Relaxed structures from a DFT study of these cases:
- a Si vacancy with added 2 H near the interface of HfO2/SiO2 on Si(001)
- a Si vacancy near the interface of HfO2/SiO2 on Si(001)

They can include metastable forms and reference structures, such as a clean host or a free molecule. Learned potentials proposed many of the starting structures, and made any amorphous part.

A periodic cell (H6Hf33O130Si121, charge -1, net moment 1 μB), relaxed in r2SCAN:
290
Lattice="10.8885 0 0 0 10.8885 0 1.0762 -0.3654 37.9438" pbc="T T T"
O 2.87 2.729 0.105
O 8.334 8.11 0.159
Si 9.476 9.268 0.244
Si 4.049 3.855 0.268
Si 1.61 1.733 0.404
Si 2.021 7.05 0.36
Si 4.122 9.384 0.401
Si 7.528 1.796 0.55
Si 7.217 6.971 0.48
Si 9.2 3.577 0.586
Si 0.26 8.149 1.524
Si 2.847 0.05 1.596
Si 5.692 2.78 1.628
Si 8.502 0.019 1.697
Si 3.046 5.464 1.703
Si 5.651 8.195 1.729
Si 0.121 2.767 1.839
Si 8.328 5.385 1.777
Si 4.293 1.381 2.959
Si 9.805 6.795 2.982
Si 1.55 9.53 2.983
Si 7.053 9.574 3.034
Si 6.946 4.098 3.136
Si 1.58 4.16 3.059
Si 4.361 6.802 3.115
Si 9.803 1.294 3.178
Si 5.651 0.033 4.372
Si 2.952 2.74 4.363
Si 8.37 2.708 4.427
Si 0.235 5.495 4.431
Si 2.931 8.19 4.377
Si 8.425 8.167 4.355
Si 5.664 5.457 4.514
Si 0.278 10.837 4.479
Si 1.629 1.374 5.773
Si 7.005 1.367 5.776
Si 4.271 4.082 5.798
Si 9.754 4.095 5.766
Si 1.59 6.847 5.782
Si 7.078 6.825 5.779
Si 9.759 9.497 5.785
Si 4.303 9.551 5.75
Si 8.393 0 7.106
Si 0.249 2.738 7.119
Si 5.657 2.731 7.137
Si 2.931 5.471 7.141
Si 5.678 8.177 7.101
Si 2.968 0.025 7.157
Si 8.411 5.453 7.156
Si 0.226 8.161 7.165
Si 4.33 1.384 8.526
Si 9.762 1.369 8.463
Si 1.593 4.109 8.508
Si 7.015 4.092 8.496
Si 4.319 6.818 8.489
Si 9.766 6.805 8.541
Si 1.589 9.533 8.506
Si 7.055 9.511 8.457
Si 5.712 -0.034 9.802
Si 11.093 -0.001 9.847
Si 8.388 2.713 9.824
Si 3.018 2.815 9.878
Si 11.113 5.438 9.898
Si 5.668 5.46 9.87
Si 2.964 8.178 9.867
Si 8.39 8.185 9.878
Si 1.607 1.402 11.099
Si 7.069 1.288 11.163
Si 9.682 4.096 11.214
Si 1.583 6.834 11.239
Si 7.018 6.825 11.228
Si 4.378 9.533 11.201
Si 4.374 4.152 11.31
Si 9.713 9.563 11.277
H 6.119 2.195 11.849
Si 3.029 0.107 12.426
Si 11.061 2.656 12.444
Si 2.975 5.517 12.612
Si 8.314 5.451 12.611
Si 5.68 8.167 12.643
Si 11.113 8.207 12.606
Si 8.309 -0.013 12.709
H 5.347 2.149 13.673
Si 1.53 4.045 13.718
Si 1.687 9.646 13.759
Si 9.737 1.372 13.947
Si 6.881 4.09 13.887
Si 9.721 6.835 13.926
Si 4.244 1.228 14.103
Si 4.263 6.883 14.071
Si 6.979 9.491 14.166
Si 2.579 2.512 15.108
Si 8.628 3.085 15.124
Si 10.921 5.197 15.065
Si 0.517 0.212 15.169
Si 3.252 8.714 15.234
Si 5.929 5.732 15.285
Si 5.061 10.303 15.346
Si 8.229 7.867 15.464
O 1.467 1.446 15.679
O 9.82 4.111 15.68
O 7.022 6.837 15.824
H 0.823 5.815 16.156
O 3.021 3.364 16.426
O 8.06 2.315 16.469
O 11.171 10.229 16.554
O 5.182 5.32 16.695
O 2.435 8.586 16.697
H 5.363 10.659 16.764
O 8.906 8.14 16.959
Si 1.258 9.352 17.524
Si 7.831 2.724 18.003
Si 2.562 3.426 17.966
O 9.995 5.94 18
O 6.412 3.494 18.11
O 1.034 4.001 18.094
Si 5.291 4.656 18.14
Si 9.761 7.533 18.197
O 11.195 8.277 18.279
O 9.194 3.484 18.508
O 2.667 1.946 18.598
O 3.782 4.277 18.65
Si 10.462 4.516 18.631
O 1.969 10.281 18.654
O 7.544 1.421 18.901
O 5.906 5.633 19.295
Si 2.05 0.773 19.494
O 8.975 7.755 19.642
O 11.425 1.265 19.865
O 6.662 10.061 19.973
Si 7.534 0.536 20.23
O 10.69 4.765 20.212
O 9.113 0.224 20.509
Si 6.363 5.199 20.787
O 2.903 0.583 20.857
Si 10.388 1.027 21.052
O 7.808 4.545 21.078
Si 9.176 7.995 21.23
Hf 5.989 8.788 21.287
O 5.266 4.16 21.424
O 6.361 6.659 21.524
O 7.035 1.236 21.598
O 10.34 8.957 21.619
O 3.233 5.762 21.661
Hf 9.696 4.466 21.81
O 10.03 2.416 21.894
O 4.139 8.233 21.9
O 9.307 6.583 22.087
O 7.832 8.568 22.061
O 2.826 3.15 22.154
Si 3.871 4.366 22.177
O 1.537 7.703 22.15
O 11.076 0.292 22.329
Si 2.999 7.186 22.37
O 5.394 10.268 22.555
Hf 3.12 1.036 22.758
O 11.273 4.815 23.14
Hf 0.686 9.241 23.125
Hf 7.563 6.629 23.328
O 2.583 9.96 23.284
Hf 6.563 0.858 23.49
O 4.879 1.95 23.556
O 1.585 1.822 23.739
O 3.829 4.594 23.84
O 6.452 4.998 23.819
Hf 10.428 1.548 23.942
O 8.396 1.982 23.984
O 8.843 4.866 23.954
O 3.329 7.201 24.046
O 5.865 7.607 24.054
Hf 4.435 9.193 24.109
Hf 1.831 3.835 24.162
Hf 10.415 6.038 24.719
O 11.449 7.835 24.66
O 10.623 10.61 24.724
O 8.715 7.455 24.782
O 6.214 10.155 24.867
Hf 7.491 3.603 25.004
Hf 5.024 5.917 24.98
O 3.708 0.335 25.057
O 10.984 3.074 25.252
O 6.564 1.675 25.517
O 1.364 5.484 25.458
Hf 4.525 2.196 25.694
O 2.704 3.017 25.893
O 5.574 4.008 25.934
Hf 2.145 7.32 26.001
O 3.705 8.774 26.018
O 6.687 6.272 26.321
O 3.745 6.021 26.503
O 8.595 9.772 26.51
O 9.778 5.998 26.599
Hf 6.814 -0.236 26.727
O 1.447 0.777 26.843
Hf 8.287 7.587 26.771
Hf 10.514 10.423 26.777
O 7.984 3.757 26.898
O 1.272 9.124 26.861
Hf 3.015 10.476 26.893
O 9.915 1.453 27.026
Hf 0.931 2.717 27.145
O 4.68 0.904 27.341
O 6.479 8.832 27.541
Hf 6.499 4.917 27.886
O 9.963 7.948 28.009
O 1.935 6.907 28.063
O 7.253 1.139 28.17
O 10.379 3.915 28.191
O 2.228 3.798 28.311
Hf 8.866 2.496 28.366
O 4.892 3.684 28.466
Hf 3.372 5.475 28.488
O 8.015 6.172 28.543
Hf 9.947 5.857 28.738
O 5.214 6.401 28.838
O 2.767 9.721 28.859
O 10.611 10.336 28.863
Hf 0.825 8.514 28.966
Hf 5.586 1.881 29.191
O 0.916 1.871 29.34
O 7.291 3.47 29.394
Hf 5.754 8.341 29.374
O 5.4 10.497 29.655
O 3.715 1.511 29.884
O 11.06 6.938 30.101
Hf 2.348 2.976 30.19
O 9.268 1.879 30.26
O 2.892 5.118 30.373
O 7.37 8.213 30.352
Hf 3.594 10.369 30.514
Hf 10.891 0.492 30.573
O 9.531 4.664 30.73
O 4.398 8.479 30.878
O 0.914 9.363 30.874
O 5.843 2.501 31.226
Hf 7.92 3.245 31.384
O 1.934 0.858 31.595
O 1.048 3.687 31.647
Si 10.569 4.504 31.95
Si 7.703 8.406 31.922
O 3.497 3.383 32.058
O 7.065 4.929 32.062
Hf 11.158 7.869 32.129
O 2.388 7.212 32.245
O 9.165 7.844 32.179
O 9.873 0.094 32.264
O 7.456 9.953 32.298
Si 4.824 2.597 32.502
Hf 2.507 5.185 32.454
O 7.801 1.706 32.613
O 11.228 5.816 32.61
O 6.496 7.59 32.741
O 3.197 9.837 32.688
Si 8.401 0.247 32.911
O 4.249 1.113 32.865
O 4.719 5.945 32.933
Hf 4.048 7.953 32.947
Si 2.734 0.475 32.984
O 9.751 3.593 33.053
Si 6.37 5.938 33.082
O 5.437 3.31 33.833
O 11.186 8.722 33.914
O 1.916 0.777 34.305
O 2.434 5.203 34.412
O 8.254 0.066 34.532
O 7.181 5.837 34.493
Si 9.976 3.439 34.718
O 3.407 7.621 34.8
O 11.502 2.882 35.049
O 8.778 2.51 35.236
O 9.25 7.467 35.219
O 3.481 2.539 35.305
O 9.631 4.915 35.265
Si 1.95 1.956 35.434
Si 5.109 2.796 35.366
Si 2.436 6.457 35.434
Si 10.746 8.141 35.35
O 6.193 1.565 35.508
Si 8.479 6.062 35.464
Si 7.806 1.24 35.551
O 11.814 6.98 35.707
O 5.44 3.808 36.599
O 10.807 9.226 36.584
O 1.864 1.269 36.896
O 2.867 5.893 36.893
O 8.164 0.778 37.044
O 7.861 5.997 36.961
H 5.847 9.588 37.131
H 10.758 3.628 37.195
O 4.118 7.882 37.856

A periodic cell (H6Hf33O130Si121, charge -1, net moment 1 μB), relaxed in r2SCAN:
290
Lattice="10.8885 0 0 0 10.8885 0 1.0762 -0.3654 37.9438" pbc="T T T"
O 2.859 2.73 0.101
O 8.323 8.11 0.155
Si 9.466 9.268 0.242
Si 4.038 3.855 0.265
Si 1.599 1.734 0.4
Si 2.009 7.048 0.357
Si 4.108 9.384 0.395
Si 7.518 1.797 0.546
Si 7.206 6.972 0.477
Si 9.189 3.578 0.581
Si 0.247 8.148 1.519
Si 2.834 0.05 1.591
Si 5.68 2.781 1.623
Si 8.489 0.019 1.692
Si 3.034 5.463 1.699
Si 5.639 8.195 1.723
Si 0.109 2.766 1.834
Si 8.316 5.385 1.774
Si 4.282 1.38 2.951
Si 9.792 6.795 2.977
Si 1.535 9.53 2.978
Si 7.04 9.574 3.028
Si 6.93 4.101 3.132
Si 1.568 4.159 3.053
Si 4.348 6.803 3.11
Si 9.789 1.294 3.173
Si 8.411 8.167 4.35
Si 5.636 0.03 4.364
Si 2.942 2.74 4.354
Si 8.351 2.705 4.418
Si 0.221 5.493 4.425
Si 2.916 8.188 4.369
Si 5.651 5.462 4.512
Si 0.262 10.836 4.473
Si 4.288 9.548 5.741
Si 1.62 1.372 5.76
Si 6.988 1.362 5.769
Si 4.256 4.083 5.79
Si 9.732 4.093 5.752
Si 1.574 6.846 5.775
Si 7.062 6.834 5.779
Si 9.743 9.495 5.781
Si 2.953 0.017 7.145
Si 8.371 -0.007 7.102
Si 0.228 2.731 7.091
Si 5.641 2.73 7.125
Si 2.917 5.473 7.133
Si 8.397 5.456 7.147
Si 5.662 8.186 7.105
Si 0.212 8.161 7.16
Si 9.759 1.355 8.44
Si 4.315 1.377 8.508
Si 1.555 4.111 8.476
Si 7.007 4.085 8.48
Si 4.303 6.821 8.486
Si 9.748 6.809 8.536
Si 1.579 9.527 8.502
Si 7.028 9.526 8.476
Si 5.687 -0.006 9.831
Si 11.071 -0.019 9.839
Si 8.395 2.705 9.79
Si 2.942 2.774 9.822
Si 5.65 5.443 9.853
Si 11.103 5.445 9.889
Si 2.96 8.187 9.873
Si 8.364 8.177 9.88
Si 1.582 1.368 11.098
Si 7.077 1.327 11.164
Si 4.25 4.15 11.205
Si 9.684 4.078 11.191
Si 1.574 6.837 11.235
Si 6.979 6.817 11.227
Si 4.34 9.567 11.224
Si 9.692 9.551 11.277
H 6.186 2.288 11.858
Si 11.072 2.665 12.433
Si 3.018 0.154 12.48
Si 2.959 5.51 12.611
Si 8.333 5.457 12.575
Si 5.678 8.195 12.636
Si 11.094 8.192 12.612
Si 8.3 -0.005 12.701
H 6.122 3.219 13.588
Si 1.561 4.015 13.729
Si 1.673 9.633 13.742
Si 9.781 1.343 13.927
Si 4.394 1.434 13.882
Si 9.717 6.804 13.947
Si 4.247 6.919 14.044
Si 7.091 4.215 14.154
Si 6.965 9.528 14.167
Si 2.661 2.437 15.056
Si 10.982 5.19 15.078
Si 0.553 0.196 15.175
Si 8.791 3.003 15.234
Si 3.271 8.774 15.217
Si 5.018 10.458 15.213
Si 5.864 5.837 15.351
Si 8.23 7.901 15.463
O 1.499 1.432 15.67
O 9.943 4.072 15.757
O 6.997 6.905 15.848
H 0.883 5.86 16.14
O 3.071 3.309 16.394
H 5.329 -0.089 16.637
O 8.233 2.191 16.55
O 11.187 10.238 16.574
O 5.094 5.456 16.744
O 2.478 8.634 16.695
O 8.936 8.136 16.95
Si 1.283 9.357 17.531
Si 2.599 3.378 17.927
O 6.49 3.583 17.879
Si 7.867 2.742 18.018
O 10.032 5.929 17.988
O 1.079 3.985 18.086
Si 5.306 4.661 18.115
Si 9.792 7.522 18.184
O 11.229 8.257 18.263
O 2.687 1.903 18.571
O 9.222 3.494 18.55
O 3.829 4.203 18.637
Si 10.512 4.511 18.63
O 1.964 10.259 18.701
O 7.43 1.546 18.996
O 5.934 5.576 19.306
Si 2.069 0.766 19.508
O 8.998 7.744 19.627
O 0.569 1.294 19.887
O 6.666 10.091 19.986
O 10.736 4.777 20.212
Si 7.531 0.567 20.255
O 9.126 0.272 20.438
Si 6.375 5.191 20.809
O 2.926 0.593 20.872
Si 10.392 1.048 21.044
O 7.822 4.549 21.103
Si 9.191 7.997 21.214
Hf 5.995 8.807 21.295
O 5.279 4.155 21.449
O 6.363 6.665 21.518
O 10.351 8.967 21.595
O 7.081 1.219 21.658
O 3.249 5.767 21.663
Hf 9.725 4.481 21.801
O 10.031 2.43 21.897
O 4.144 8.243 21.897
O 7.845 8.57 22.046
O 9.324 6.592 22.083
O 1.543 7.707 22.148
O 2.835 3.155 22.171
Si 3.88 4.372 22.191
O 11.045 0.294 22.329
Si 3.006 7.193 22.368
O 5.396 10.278 22.571
Hf 3.136 1.043 22.774
O 11.285 4.824 23.144
Hf 0.685 9.246 23.118
Hf 7.575 6.635 23.32
O 2.579 9.966 23.288
Hf 6.571 0.854 23.532
O 4.894 1.961 23.578
O 1.584 1.821 23.736
O 6.461 5.01 23.822
Hf 10.427 1.551 23.943
O 3.832 4.606 23.851
O 8.402 1.989 24.009
O 8.852 4.873 23.954
O 3.335 7.211 24.046
O 5.873 7.615 24.046
Hf 4.435 9.195 24.114
Hf 1.837 3.835 24.168
Hf 10.42 6.043 24.722
O 11.453 7.839 24.655
O 10.624 10.613 24.726
O 8.716 7.46 24.781
O 6.213 10.149 24.889
Hf 7.5 3.614 25.006
Hf 5.033 5.929 24.982
O 3.711 0.342 25.059
O 10.99 3.079 25.254
O 6.572 1.676 25.544
O 1.368 5.488 25.463
Hf 4.533 2.205 25.71
O 2.709 3.018 25.897
O 5.581 4.016 25.933
Hf 2.147 7.324 26.001
O 3.707 8.777 26.023
O 6.69 6.278 26.325
O 3.749 6.028 26.504
O 8.595 9.776 26.517
O 9.78 6.003 26.6
Hf 6.811 -0.237 26.75
O 1.448 0.78 26.843
Hf 8.289 7.591 26.773
Hf 10.515 10.427 26.778
O 7.989 3.763 26.902
O 1.272 9.126 26.861
Hf 3.015 10.479 26.894
O 9.916 1.458 27.03
Hf 0.931 2.72 27.148
O 4.683 0.899 27.349
O 6.483 8.825 27.551
Hf 6.5 4.919 27.887
O 9.964 7.951 28.012
O 1.936 6.91 28.064
O 7.258 1.138 28.188
O 10.382 3.919 28.194
O 2.229 3.798 28.312
Hf 8.868 2.501 28.371
O 4.894 3.677 28.456
Hf 3.37 5.478 28.486
O 8.015 6.175 28.544
Hf 9.947 5.86 28.74
O 5.214 6.396 28.842
O 2.765 9.725 28.859
O 10.611 10.339 28.865
Hf 0.825 8.517 28.967
Hf 5.587 1.884 29.197
O 0.916 1.872 29.34
O 7.29 3.474 29.397
Hf 5.753 8.335 29.379
O 5.4 10.493 29.657
O 3.716 1.512 29.888
O 11.061 6.941 30.102
Hf 2.347 2.976 30.191
O 9.271 1.886 30.265
O 2.894 5.118 30.373
O 7.369 8.207 30.357
Hf 3.595 10.369 30.514
Hf 10.89 0.494 30.575
O 9.528 4.67 30.729
O 4.393 8.477 30.88
O 0.912 9.365 30.875
O 5.84 2.506 31.228
Hf 7.919 3.249 31.387
O 1.933 0.86 31.595
O 1.044 3.691 31.644
Si 10.566 4.507 31.948
Si 7.701 8.406 31.926
O 3.492 3.384 32.06
O 7.061 4.933 32.061
Hf 11.156 7.871 32.13
O 2.385 7.215 32.246
O 9.163 7.845 32.184
O 9.87 0.094 32.264
O 7.452 9.954 32.297
Si 4.82 2.6 32.503
Hf 2.503 5.187 32.452
O 7.797 1.707 32.611
O 11.226 5.817 32.611
O 6.492 7.593 32.745
O 3.196 9.839 32.689
Si 8.397 0.248 32.909
O 4.247 1.115 32.867
O 4.715 5.947 32.932
Hf 4.044 7.955 32.949
Si 2.733 0.476 32.984
O 9.746 3.595 33.049
Si 6.365 5.94 33.082
O 5.433 3.314 33.834
O 11.182 8.724 33.915
O 1.911 0.777 34.303
O 2.429 5.203 34.41
O 8.248 0.067 34.53
O 7.175 5.836 34.493
Si 9.97 3.44 34.715
O 3.402 7.62 34.802
O 11.496 2.883 35.045
O 8.771 2.512 35.233
O 9.244 7.468 35.217
O 3.474 2.54 35.302
O 9.626 4.916 35.261
Si 10.74 8.142 35.348
Si 1.944 1.957 35.431
Si 5.102 2.798 35.365
Si 2.429 6.456 35.433
Si 7.799 1.241 35.547
O 6.186 1.567 35.505
Si 8.473 6.062 35.462
O 11.808 6.98 35.705
O 5.432 3.81 36.597
O 10.799 9.226 36.583
O 1.855 1.269 36.891
O 2.858 5.89 36.892
O 8.155 0.78 37.04
O 7.854 5.995 36.958
H 5.833 9.588 37.125
H 10.746 3.63 37.191
O 4.105 7.882 37.852

A periodic cell (H6Hf33O130Si121, charge -2, net moment 1 μB), relaxed in r2SCAN:
290
Lattice="10.8885 0 0 0 10.8885 0 1.0762 -0.3654 37.9438" pbc="T T T"
O 2.859 2.726 0.091
O 8.325 8.105 0.149
Si 4.036 3.851 0.272
Si 9.465 9.264 0.251
Si 1.602 1.73 0.406
Si 2.012 7.049 0.369
Si 4.11 9.381 0.41
Si 7.207 6.971 0.487
Si 7.518 1.798 0.562
Si 9.186 3.57 0.597
Si 0.248 8.146 1.525
Si 2.832 0.048 1.597
Si 5.679 2.78 1.628
Si 8.491 0.016 1.696
Si 3.036 5.459 1.703
Si 5.641 8.191 1.731
Si 0.112 2.759 1.838
Si 8.312 5.382 1.779
Si 4.28 1.379 2.955
Si 9.791 6.791 2.982
Si 1.534 9.527 2.984
Si 7.044 9.57 3.034
Si 6.928 4.098 3.137
Si 1.571 4.153 3.057
Si 4.349 6.798 3.115
Si 9.791 1.288 3.178
Si 8.413 8.164 4.349
Si 5.638 0.029 4.362
Si 2.939 2.735 4.354
Si 8.349 2.701 4.406
Si 0.222 5.488 4.421
Si 2.916 8.183 4.362
Si 5.651 5.462 4.513
Si 0.264 10.831 4.473
Si 9.733 4.086 5.745
Si 4.288 9.54 5.734
Si 1.615 1.368 5.764
Si 6.991 1.362 5.766
Si 4.26 4.076 5.786
Si 1.576 6.842 5.769
Si 7.064 6.834 5.778
Si 9.743 9.495 5.782
Si 2.954 0.011 7.133
Si 8.371 -0.006 7.102
Si 0.217 2.725 7.096
Si 5.646 2.724 7.123
Si 2.917 5.466 7.12
Si 8.401 5.45 7.135
Si 5.664 8.186 7.099
Si 0.213 8.155 7.152
Si 4.312 1.364 8.498
Si 9.729 1.368 8.46
Si 1.566 4.095 8.467
Si 7.014 4.091 8.472
Si 4.312 6.807 8.469
Si 9.75 6.803 8.528
Si 1.575 9.527 8.492
Si 7.023 9.536 8.478
Si 5.72 0.039 9.847
Si 11.065 -0.015 9.83
Si 8.329 2.688 9.833
Si 2.987 2.798 9.816
Si 5.629 5.413 9.843
Si 2.963 8.17 9.843
Si 11.11 5.43 9.87
Si 8.362 8.176 9.867
Si 1.597 1.381 11.065
Si 9.689 4.063 11.174
Si 1.608 6.798 11.216
Si 6.983 6.794 11.201
Si 4.379 9.53 11.174
Si 6.889 1.493 11.263
Si 4.464 3.949 11.255
Si 9.674 9.565 11.27
Si 2.985 0.054 12.402
Si 11.078 2.646 12.425
Si 3.057 5.42 12.509
Si 8.238 0.056 12.645
Si 8.378 5.476 12.558
Si 5.685 8.164 12.623
Si 11.104 8.175 12.574
H 5.339 1.884 13.445
H 6.278 3.319 13.44
Si 1.583 4.033 13.672
Si 1.675 9.585 13.749
Si 9.772 1.319 13.906
Si 9.754 6.805 13.948
Si 4.251 6.85 14.006
Si 4.225 1.144 14.073
Si 7.002 9.505 14.132
Si 7.17 4.248 14.165
Si 2.61 2.499 15.077
Si 11.025 5.187 15.068
Si 0.547 0.173 15.155
Si 8.842 2.993 15.236
Si 3.251 8.664 15.219
Si 5.884 5.835 15.346
Si 5.064 10.241 15.329
Si 8.257 7.895 15.455
O 1.501 1.42 15.629
O 10.007 4.052 15.753
O 7.006 6.919 15.842
H 0.935 5.842 16.133
O 3.038 3.338 16.412
O 8.27 2.191 16.555
O 11.211 10.234 16.569
O 5.117 5.453 16.744
O 2.453 8.568 16.696
H 5.341 10.607 16.75
O 8.948 8.137 16.949
Si 1.292 9.347 17.536
O 6.503 3.571 17.863
Si 7.885 2.738 18.021
Si 2.603 3.387 17.963
O 10.05 5.935 17.982
O 1.088 3.992 18.125
Si 5.33 4.658 18.117
Si 9.794 7.525 18.193
O 11.223 8.274 18.287
O 2.7 1.903 18.58
O 9.23 3.505 18.555
O 3.851 4.204 18.641
Si 10.515 4.525 18.653
O 2.006 10.258 18.679
O 7.441 1.54 18.992
O 5.962 5.564 19.308
Si 2.095 0.753 19.52
O 8.991 7.732 19.628
O 0.589 1.264 19.887
O 6.676 10.079 19.974
Si 7.545 0.551 20.248
O 10.728 4.798 20.229
O 9.144 0.259 20.41
Si 6.387 5.182 20.821
O 2.947 0.584 20.882
Si 10.401 1.033 21.041
O 7.829 4.529 21.108
Si 9.195 7.987 21.218
Hf 6 8.802 21.297
O 5.284 4.151 21.45
O 6.378 6.657 21.52
O 10.366 8.949 21.58
O 7.109 1.198 21.653
O 3.255 5.752 21.677
Hf 9.726 4.469 21.825
O 10.042 2.421 21.88
O 4.147 8.228 21.871
O 7.855 8.569 22.047
O 9.322 6.584 22.087
O 1.549 7.693 22.148
O 2.847 3.143 22.174
Si 3.89 4.36 22.206
O 11.031 0.277 22.333
Si 3.015 7.186 22.37
O 5.417 10.261 22.567
Hf 3.158 1.042 22.802
Hf 0.692 9.235 23.117
O 11.289 4.812 23.152
Hf 7.578 6.638 23.334
O 2.581 9.954 23.276
Hf 6.6 0.842 23.535
O 4.94 1.962 23.554
O 1.577 1.811 23.734
O 6.462 5.012 23.826
Hf 10.43 1.54 23.95
O 3.843 4.588 23.866
O 8.412 1.995 24
O 8.853 4.873 23.957
O 3.344 7.208 24.044
O 5.877 7.618 24.042
Hf 4.435 9.202 24.121
Hf 1.843 3.819 24.184
Hf 10.425 6.037 24.732
O 11.457 7.833 24.654
O 10.629 10.604 24.732
O 8.724 7.464 24.786
O 6.205 10.147 24.899
O 3.709 0.344 25.027
Hf 7.491 3.608 25.01
Hf 5.035 5.933 24.99
O 10.987 3.073 25.259
O 6.58 1.678 25.541
O 1.373 5.488 25.468
Hf 4.519 2.21 25.676
O 2.691 3.023 25.925
O 5.582 4.026 25.949
Hf 2.147 7.326 26.011
O 3.707 8.776 26.025
O 6.69 6.29 26.324
O 3.751 6.034 26.511
O 8.583 9.788 26.523
O 9.787 6.009 26.608
Hf 6.776 -0.229 26.762
Hf 8.286 7.609 26.779
Hf 10.504 10.425 26.785
O 1.441 0.782 26.851
O 7.99 3.771 26.901
O 1.267 9.127 26.863
Hf 3.02 10.491 26.886
O 9.914 1.46 27.035
Hf 0.928 2.721 27.158
O 4.708 0.892 27.337
O 6.495 8.815 27.56
Hf 6.498 4.926 27.886
O 9.963 7.964 28.012
O 1.933 6.914 28.069
O 7.262 1.144 28.194
O 10.377 3.925 28.201
O 2.217 3.811 28.327
Hf 8.864 2.506 28.369
O 4.878 3.716 28.487
Hf 3.376 5.479 28.496
O 8.015 6.184 28.544
Hf 9.946 5.867 28.739
O 5.216 6.409 28.846
O 2.758 9.731 28.858
O 10.609 10.345 28.873
Hf 0.827 8.524 28.969
Hf 5.579 1.896 29.173
O 0.913 1.878 29.347
O 7.285 3.483 29.393
Hf 5.756 8.34 29.384
O 5.399 10.495 29.651
O 3.712 1.516 29.874
O 11.055 6.949 30.105
Hf 2.347 2.982 30.195
O 9.267 1.893 30.267
O 2.89 5.131 30.383
O 7.371 8.213 30.366
Hf 3.594 10.374 30.508
Hf 10.888 0.501 30.578
O 9.525 4.672 30.737
O 4.391 8.482 30.883
O 0.912 9.371 30.881
O 5.837 2.511 31.222
Hf 7.912 3.252 31.383
O 1.935 0.865 31.594
O 1.043 3.693 31.651
Si 7.701 8.411 31.935
Si 10.563 4.508 31.955
O 3.493 3.388 32.061
O 7.059 4.938 32.064
Hf 11.155 7.876 32.134
O 9.162 7.85 32.193
O 9.868 0.103 32.269
O 2.382 7.219 32.253
O 7.452 9.959 32.306
Si 4.823 2.604 32.501
Hf 2.5 5.19 32.458
O 7.793 1.713 32.613
O 11.224 5.821 32.614
O 3.196 9.843 32.69
O 6.492 7.597 32.753
Si 8.395 0.256 32.916
O 4.25 1.118 32.862
O 4.715 5.952 32.936
Si 2.735 0.481 32.983
Hf 4.042 7.959 32.952
O 9.747 3.598 33.059
Si 6.365 5.943 33.088
O 5.433 3.315 33.834
O 11.178 8.729 33.919
O 1.911 0.782 34.301
O 2.433 5.207 34.415
O 8.249 0.074 34.536
O 7.176 5.837 34.497
Si 9.97 3.442 34.725
O 3.402 7.625 34.805
O 11.497 2.884 35.051
O 8.77 2.514 35.24
O 9.243 7.469 35.219
O 3.474 2.542 35.299
O 9.626 4.919 35.269
Si 1.945 1.957 35.437
Si 5.102 2.8 35.369
Si 2.431 6.46 35.44
Si 10.739 8.144 35.354
O 6.185 1.569 35.505
Si 8.472 6.064 35.471
Si 7.799 1.244 35.56
O 11.806 6.98 35.701
O 5.431 3.811 36.6
O 10.801 9.226 36.589
O 1.859 1.263 36.892
O 2.855 5.895 36.898
O 7.85 5.998 36.964
O 8.15 0.782 37.051
H 5.835 9.587 37.14
H 10.742 3.625 37.206
O 4.109 7.879 37.856
